When the point defect Cl_i in cubic niobium carbide (Fm-3m) (Cl takes a site of C and pushes that atom out, under 1 bar each of HCl and H2, if no compound forms) is calculated with RPBE on rescaled r2SCAN geometries (remark: not checked against measurements; the defect's cell may have distorted, which slightly raises its energy; the small cell strains the interstitial, raising its energy), the log10 of the chlorine solubility (atoms per host atom) at 100 °C is -110.9, the log10 of the chlorine solubility (atoms per host atom) at 400 °C is -63.2 and the log10 of the chlorine solubility (atoms per host atom) at 800 °C is -41.0.
We ran DFT-r2SCAN on the point defect Cl_i in tetragonal iridium oxide (P42/mnm) (Cl takes a site of O and pushes that atom out, under 1 bar each of HCl and H2, if no compound forms) (remark: not checked against measurements) and found that its log10 of the chlorine solubility (atoms per host atom) at 100 °C is -101.2, its log10 of the chlorine solubility (atoms per host atom) at 400 °C is -58.1 and its log10 of the chlorine solubility (atoms per host atom) at 800 °C is -38.1.